Calculated properties

Calculations on an isolated sheet of ZnGeCl6 with GGA-PBEsol yield an ionization energy of 7.64 eV.
Calculations on an isolated sheet of O3Br with r2SCAN+D3(BJ) yield an ionization energy of 8.49 eV.
Calculations on an isolated sheet of CdZnBr4 with HSE yield an ionization energy of 7.99 eV.
Calculations on an isolated sheet of WSeTe with GGA-PBE yield an ionization energy of 4.81 eV.